Calculations on HfRuRh2B [P4/mmm] with r²SCAN yield a mean Bader basin volume (Hf) of 12.8 Å³, a mean Bader basin volume (Ru) of 16.6 Å³, a mean Bader basin volume (Rh) of 16.5 Å³ and a mean Bader basin volume (B) of 6.0 Å³. Calculations on Ba₂PaSb₃ [C2/m] with r²SCAN + spin-orbit coupling yield a r2SCAN gap with the coupling of 0.76 eV.